Calculated properties

| formula | space group | system | functional | remark | result |
|---|---|---|---|---|---|
| AuCu₂Ni₆Sn₃ | I4/mmm, tetragonal | V_Ni⁰ (8-fold site), supercell of 24 atoms | LDA | - | density of states within about 0.4 eV of the Fermi level 0.597 states/eV per atom |
| CuF3 | Im-3 | neutral F interstitial, 32-atom cell | r²SCAN+D4 | doubtful: the cells may differ in a second way, such as a distortion that only some of them made, so their differences needn't come from the stated change | density of states within about 0.4 eV of the Fermi level 0.420 states/eV per atom |
| Al₃AuCa₃Ge₂ | P31m, trigonal | Pb_Al, substituted fraction x = 1/9 | r²SCAN | - | substitution energy 0.84 eV |
| Fe13In3 | Amm2 | - | PET-OMat-S (machine-learned potential) | - | formation energy 0.15 eV per atom |
| MnFe3Au8Zn4 | Pm-3m | - | PBEsol | - | energy of mixing from MnAu2Zn and FeAu2Zn in the Fm-3m structure -4.977 meV/atom |
| Fe₅Ni | - | (010)-oriented film, ≈15-Å-thick layer, film plane {110} in the underlying cubic frame | HSE06 | not the ground state; doubtful: the result may owe much to the strain of another method's geometry | magnetic moment 2.52 μB per atom |
| AgBaInP₂ | C2/m, monoclinic | (001) surface plane, t_film = 9.1 Å | vdW-DF-C09 | - | ionization energy 2.74 eV |
| GaPSSe₃ | P1, triclinic | V_P⁰, supercell of 36 atoms | HSE06 | - | calculated widest gap near the Fermi level 1.341 eV; calculated gap between filled and empty levels 0.940 eV; net spin moment of the cell 1 μB; largest spin moment on one atom 0.255 μB |
| C11b AlCr₂ | I4/mmm, tetragonal | Hf_Cr, substituted fraction x = 1/18 | r²SCAN+rVV10 | - | substitution energy 1.13 eV |
| Ag₂GeMgTe₄ | I-42m, tetragonal | Mg_Ge⁰, relative to the pure elements, supercell of 32 atoms | r²SCAN | - | formation energy -0.91 eV |
| O₆Os₂Sr | P-31m, trigonal | (10-11) surface plane, t_film = 3.4 Å | HSE06 | - | calculated band gap 0.54 eV |
| thortveitite-type Ge₂O₇Sc₂ | - | - | Hartree-Fock | - | calculated widest gap near the Fermi level 15.11 eV; calculated gap between filled and empty levels 15.11 eV |
| La6RuIr2Rh | R3 | Hf substituting for La (site 2 of 2), 1 in 18 | r²SCAN | - | density of states within about 0.4 eV of the Fermi level 0.555 states/eV per atom |
| K₄P₂Pt | R-3m, rhombohedral | Ba_K (6-fold site), substituted fraction x = 1/16 | HSE06 | doubtful: a missing or small moment may come from starting with too little spin, or none | density of states within about 0.4 eV of the Fermi level 0.574 states/eV per atom |
| Ga₃HfRh₄ | P4/mmm, tetragonal | - | r²SCAN | - | lattice constant a 4.190 Å; lattice constant c 6.566 Å |
| CNZr₃ | Imm2, orthorhombic | - | r²SCAN | - | volume 15.2 Å³ per atom |